Calculated properties

| compound | space group | theory | hole mass (at 12° from [10−1]) [m_e] | hole mass (at 20° from [1−11]) [m_e] |
|---|---|---|---|---|
| MnInCr2O6 | P1 | r2SCAN+U | 2.5 | 17 |